Formula & Case & Functional & Remark & Result \\
\hline
elementary step CCHCHCCCHO* + O* → CCHCHCCCO* + OH* on Mo(111) & - & harmonic transition-state theory on r2SCAN+rVV10//rev-vdW-DF2 & the same calculation in rev-vdW-DF2 missed its lab check on barriers & log10 k$_{fwd}$ (s⁻¹ per site, unit coverages) at 200 °C -0.1; log10 k$_{fwd}$ (s⁻¹ per site, unit coverages) at 300 °C 2.3; log10 k$_{fwd}$ (s⁻¹ per site, unit coverages) at 400 °C 3.9; common logarithm of the rate constant of the back reaction in s⁻¹ per site, at 300 °C and unit coverages 4.2 \\
MoO$_2$(NH$_2$)Cl$_2$* dissociation to MoO$_2$(NH$_2$)Cl* and Cl* on the Mo/N termination of β-Mo$_2$N(001) & - & harmonic transition-state theory on r2SCAN+rVV10//rev-vdW-DF2 & the same calculation in rev-vdW-DF2 missed its lab check on barriers & log₁₀ of the forward rate constant k$_f$ (s⁻¹) at 200 °C 12.0; log₁₀ of the forward rate constant k$_f$ (s⁻¹) at 300 °C 12.2; log₁₀ of the forward rate constant k$_f$ (s⁻¹) at 400 °C 12.3; common logarithm of the rate constant of the back reaction in s⁻¹ per site, at 300 °C and unit coverages 1.8 \\
HCN* → CN* + H* on Al/Ir-terminated IrAl(110) & - & harmonic transition-state theory on RPBE//rev-vdW-DF2 & - & log₁₀ of the forward rate constant k$_f$ (s⁻¹) at 200 °C 6.7; log₁₀ of the forward rate constant k$_f$ (s⁻¹) at 300 °C 7.9; log₁₀ of the forward rate constant k$_f$ (s⁻¹) at 400 °C 8.8; common logarithm of the rate constant of the back reaction in s⁻¹ per site, at 300 °C and unit coverages 1.0; log10 of the reaction probability per gas-surface collision at 300 °C -4.9 \\
acetylacetone dissociation (Hacac* → acac* + H*) on Ir(211) & Hacac: acetylacetone (enol), acac: acetylacetonate & harmonic transition-state theory on rev-vdW-DF2 & this method missed its lab check on barriers & log₁₀ of the forward rate constant k$_f$ (s⁻¹) at 200 °C 7.5; log₁₀ of the forward rate constant k$_f$ (s⁻¹) at 300 °C 8.5; log₁₀ of the forward rate constant k$_f$ (s⁻¹) at 400 °C 9.2; common logarithm of the rate constant of the back reaction in s⁻¹ per site, at 300 °C and unit coverages 1.8; log10 of the reaction probability per gas-surface collision at 300 °C 0.0 \\
the reaction TiCpCl3* → Ti(cyclo[CCHCHCHCH])Cl3* + H* on Si-terminated C54-TiSi2(111) precovered with 8.8 Cl per nm² & 1.36 nm² cell & harmonic transition-state theory on r2SCAN+rVV10//rev-vdW-DF2 & the same calculation in rev-vdW-DF2 missed its lab check on clean surfaces' barriers; the surface itself rearranges; the layer rearranges into a lower form than its reference; the barrier may be too high, as the path starts above the reactants' lowest state; counts from the reactant's rearranged layer; the top may be too high, as its layer is in a higher form than the reactant's; the search may have missed a lower arrangement of the layer; may include a further rebuilding of the surface; may be too fast, as any rise to the separated fragments isn't counted & log₁₀ of the forward rate constant k$_f$ (s⁻¹) at 200 °C -15.4; log₁₀ of the forward rate constant k$_f$ (s⁻¹) at 300 °C -10.6; log₁₀ of the forward rate constant k$_f$ (s⁻¹) at 400 °C -7.2 \\
bond scission of adsorbed H$_2$O that gives OH* and H* on ruthenium (10$\bar{1}$1) & - & harmonic transition-state theory on r2SCAN+rVV10//rev-vdW-DF2 & the same calculation in rev-vdW-DF2 missed its lab check on barriers & log₁₀ of the forward rate constant k$_f$ (s⁻¹) at 200 °C 6.9; log₁₀ of the forward rate constant k$_f$ (s⁻¹) at 300 °C 7.8; log₁₀ of the forward rate constant k$_f$ (s⁻¹) at 400 °C 8.4; common logarithm of the rate constant of the back reaction in s⁻¹ per site, at 300 °C and unit coverages -0.4; log10 of the reaction probability per gas-surface collision at 300 °C -0.8 \\
reaction C2H2* → 2 CH* on Mo/Si-terminated tetragonal MoSi2(110) & - & harmonic transition-state theory on RPBE//rev-vdW-DF2 & - & log₁₀ of the forward rate constant k$_f$ (s⁻¹) at 200 °C -4.4; log₁₀ of the forward rate constant k$_f$ (s⁻¹) at 300 °C -1.3; log₁₀ of the forward rate constant k$_f$ (s⁻¹) at 400 °C 0.9; common logarithm of the rate constant of the back reaction in s⁻¹ per site, at 300 °C and unit coverages -7.6; log10 of the reaction probability per gas-surface collision at 300 °C 0.0 \\
dissociation of adsorbed Zn(C$_2$H$_5$) into adsorbed Zn and C$_2$H$_5$ on the Rh(111) surface & - & harmonic transition-state theory on rev-vdW-DF2 & this method missed its lab check on barriers & log₁₀ of the forward rate constant k$_f$ (s⁻¹) at 200 °C 7.5; log₁₀ of the forward rate constant k$_f$ (s⁻¹) at 300 °C 8.3; log₁₀ of the forward rate constant k$_f$ (s⁻¹) at 400 °C 8.9; common logarithm of the rate constant of the back reaction in s⁻¹ per site, at 300 °C and unit coverages 7.4 \\
Al(CH$_3$)$_2$Cl* → Al(CH$_3$)$_2$* + Cl* on Al/Rh-terminated RhAl(110) & - & harmonic transition-state theory on rev-vdW-DF2 & this method missed its lab check on barriers & log₁₀ of the forward rate constant k$_f$ (s⁻¹) at 200 °C 12.0; log₁₀ of the forward rate constant k$_f$ (s⁻¹) at 300 °C 12.2; log₁₀ of the forward rate constant k$_f$ (s⁻¹) at 400 °C 12.3; common logarithm of the rate constant of the back reaction in s⁻¹ per site, at 300 °C and unit coverages 12.2; log10 of the reaction probability per gas-surface collision at 300 °C 0.0 \\
Ti(C$_2$H$_5$)Br$_3$* + H* → TiBr$_3$* + C$_2$H$_6$* on Al-terminated Al$_3$Ti(110) & - & harmonic transition-state theory on rev-vdW-DF2 & this method missed its lab check on barriers & log10 k$_{fwd}$ (s⁻¹ per site, unit coverages) at 200 °C 4.7; log10 k$_{fwd}$ (s⁻¹ per site, unit coverages) at 300 °C 6.2; log10 k$_{fwd}$ (s⁻¹ per site, unit coverages) at 400 °C 7.4 \\
surface reaction Al(N(CH$_3$)$_2$)2(ads) + TiF$_4$(ads) → Al(N(CH$_3$)$_2$)2F(ads) + TiF$_3$(ads) on Al-terminated γ-TiAl(110) & - & harmonic transition-state theory on r2SCAN+rVV10//rev-vdW-DF2 & the same calculation in rev-vdW-DF2 missed its lab check on barriers; the slab's lower magnetic state isn't used & log10 k$_{fwd}$ (s⁻¹ per site, unit coverages) at 200 °C 7.7; log10 k$_{fwd}$ (s⁻¹ per site, unit coverages) at 300 °C 8.6; log10 k$_{fwd}$ (s⁻¹ per site, unit coverages) at 400 °C 9.2 \\
reaction Ni(tmeda)Cl2* + Si* → Ni(tmeda)Cl* + SiCl* on Ni/Si-terminated NiSi(111) & tmeda: tetramethylethylenediamine & harmonic transition-state theory on optB88-vdW//rev-vdW-DF2 & the same calculation in rev-vdW-DF2 missed its lab check on barriers; the surface itself rearranges; a much lower path may exist; only an estimate, as no saddle converged; further bonds break past the saddle & log10 k$_{fwd}$ (s⁻¹ per site, unit coverages) at 200 °C -2.6; log10 k$_{fwd}$ (s⁻¹ per site, unit coverages) at 300 °C 0.1; log10 k$_{fwd}$ (s⁻¹ per site, unit coverages) at 400 °C 2.1; common logarithm of the rate constant of the back reaction in s⁻¹ per site, at 300 °C and unit coverages -12.5 \\